First-principles data

Formula, Space group, Case, Method, Remark, Result
monoclinic HfO2, P21/c, "C on O's site next to Sc on Hf's site, charge 0, spin 1/2, on the O site with 3 Hf at a mean 2.08 Å, about C1 symmetry, nucleus: Hf with 7 O at 2.03 to 2.23 Å, 3.13 Å from the atom with the most spin", r2SCAN on HSE06 geometries, the isotropic part lacks core polarization, ¹⁷⁷Hf isotropic hyperfine parameter a_iso 25.0 MHz; ¹⁷⁷Hf anisotropic hyperfine parameter b (A∥ = a + 2b) 1.50 MHz
Ru, P63/mmc, "free-standing 1.17 nm thick (10-10) film, 10 atomic layers, both faces Ru-terminated and cut 0.78 Å above the next layer, with 8.7 H atoms/nm² adsorbed in an ordered layer on the top face", DFT (r2SCAN), "magnetic here, unlike the bulk, perhaps spuriously", "relaxed interlayer spacing d_1,2 (layers numbered from the top) 0.740 Å; relaxed interlayer spacing d_2,3 (layers numbered from the top) 1.551 Å; relaxed interlayer spacing d_3,4 (layers numbered from the top) 0.752 Å"
"O-doped 4H-SiC (P6₃mc, 1.56% of Si sites substituted, 7.6×10²⁰ cm⁻³)", -, "periodic array of neutral dopants, site beside 4 C (hexagonal), at the undoped r2SCAN lattice, site symmetry m, no spin-orbit coupling", HSE06 on r2SCAN geometries, "not checked against measurements; another form is close in energy, and other methods may prefer it", "zone-folding-corrected conduction-band group velocity relative to the undoped band's, at the Fermi level that one electron per dopant would give 0.99; spectral weight of the unfolded conduction band at the level corresponding to one electron per dopant 81 %; O-projected weight of the conduction band at the E_F expected for one electron per dopant 0.9 %; replaced-atom character of the undoped conduction band at the energy corresponding to a filling of one electron per dopant 1.1 %"
Na-doped wurtzite ZnO with 4.17% cation substitution and compensating O vacancies on 2.08% of O sites, -, "stress-free, one quasi-random Zn46Na2O47 cell, lowest unconstrained path found for polarization reversal in 48 formula units", HSE06 on r2SCAN+rVV10 geometries, not checked against measurements, energy barrier for polarization reversal 44.9 meV per formula unit
gas-phase dissociative ionization e⁻ + SeCl(OSiMe3) → SeCl⁺ + OSiMe3 + 2 e⁻, -, -, ωB97M-V//ωB97X-D3(BJ), not checked against measurements, thermochemical threshold E_th(0 K) 12.14 eV
Q³ α-cristobalite SiO2(101) surface (4.9 SiOH nm⁻²), -, "band of the rock of CH3 bonded to N (the 4th highest in wavenumber of 4 such; 3 modes per cell) at the reacting site after the step Hf-O-H* + SiH(NMe2)3 → Hf-O-SiH(NMe2)2* + HNMe2 (earlier: HfCl4 binds at O-H and loses Cl as HCl, then H2O replaces the grafted group's Cl with OH, releasing HCl (three times)), 1.6 nm² cell", r2SCAN+rVV10, the product may have lower forms, weight of the assigned motion in the band 78 %
supported Re4 cluster on the bare (10-10) facet of ZnO in the wurtzite (B4) structure, -, lowest heaped or upright form, r2SCAN+rVV10, -, smallest Re-Re separation within the cluster 2.15 Å; shortest bond length to surface O 2.01 Å; total Bader charge of the cluster 1.36 e; net Hirshfeld spin moment of the cluster 0.0 μ_B; cluster–substrate binding energy excluding the relaxation of the detached cluster (positive = bound) 7.62 eV
bare Si0.5Ge0.5(100) in the p(2×2) buckled-dimer reconstruction, -, "intact adsorbed hexafluorobutadiene, coverage 0.82 per nm²", r2SCAN on r2SCAN+rVV10 geometries, one random arrangement of the alloy, E_vac(with adsorbate) − E_vac(without adsorbate) 0.55 eV
θ-Al2O3, C2/m, "Hf on Al's site next to Si on Al's site, charge -1, spin 1/2, on the Al site with 4 O at a mean 1.77 Å and the Al site with 6 O at a mean 1.93 Å, about Cs symmetry, nucleus: Hf with 6 O at 2.03 to 2.35 Å, part of the defect and with the most spin", PBEsol on HSE06 geometries, -, ∫(ρ↑ − ρ↓) dV over the atom's Voronoi cell 0.288 electrons
amorphous In3GaZn2O8 capped with amorphous Al2O3, -, O atom (bonded to 1 H at 0.97 Å and 3 Al at 1.91 to 1.99 Å; bonded to the added H; 4.6 Å into the amorphous Al2O3 from the interface) at an O vacancy with added H and F (charge +2; 1.5 Å into the amorphous Al2O3 from the interface) in a stack, PBEsol ΔSCF on HSE06 geometries, atoms' shifts narrowly missed their lab check; one small model of the interface; includes a wider rearrangement of the stack, O 1s chemical shift relative to the same atom in the absence of the defect 3.23 eV; initial-state component of the O 1s CLS vs. the same atom in the defect-free cell 2.89 eV; final-state relaxation contribution to the O 1s BE shift vs. the same atom with no defect 0.34 eV
isolated slab with 8 metal-atom layers built from bulk ferroelectric Pca21 Hf0.5Zr0.5O2 in the (101) orientation, -, "polar axis c, Hf and Zr in alternate planes, 1×2 cell, with 1 × (O²⁻ added on the positive face and O²⁻ taken off on the negative face) per 74 Å² cell", r2SCAN on r2SCAN+rVV10 geometries, not checked against measurements, surface energy (mean of both faces) 1.81 J/m^2; total energy relative to the bulk m-phase (P21/c) 574.6 meV per cation; parent-crystal ΔE vs. bulk monoclinic (P21/c) 54.6 meV per cation; E_vac(P+ face) − E_vac(P− face) 0.69 eV
AlN, -, "(Zr(Al) + Va(N)) complex, charge 0, spin 1, about Cs symmetry, nucleus: N with 4 Al at 1.88 to 1.92 Å, 3.64 Å from the atom with the most spin, mean of 2 alike", hybrid DFT (HSE06), -, p-orbital spin population in the atom's PAW sphere 0.026 electrons